DFT results

Crystal; Space group; Method; Result
Bi6FeNb3O18; No. 1; r2SCAN+U; "NN Nb–O separation 1.83 angstrom; NN Fe–O separation 1.88 angstrom; NN Bi–O separation 2.15 angstrom"
AlRh7; No. 225; r2SCAN; "NN Rh–Al separation 2.68 angstrom; Rh–Rh nearest-neighbor distance 2.68 angstrom"
BiCu3FeO12Sr3Y2; No. 38; r2SCAN+U; "NN Fe–O separation 1.89 angstrom; NN Cu–O separation 1.92 angstrom; NN Bi–O separation 2.09 angstrom; NN Y–O separation 2.32 angstrom; NN Sr–O separation 2.41 angstrom"
CaInIr; No. 189; r2SCAN; "NN Ir–In separation 2.76 angstrom; NN Ca–Ir separation 3.00 angstrom"